Task: estimate the r²SCAN+D3(BJ) result for WSnMo₂S₈ (P6̄m2) (remark: doubtful: the gap is so narrow that the bands may be crossed or inverted).
Answer: computed band gap Eg 0.13 eV